DFT results

Na₈Se₃O (Pm-3m) was studied in PET-OMAD-S (machine-learned potential) (remark: doubtful: the cell and its end members may not have kept one structure), where its energy of mixing from Na2Se and Na2O in the Fm-3m structure equals 64.61 meV/atom.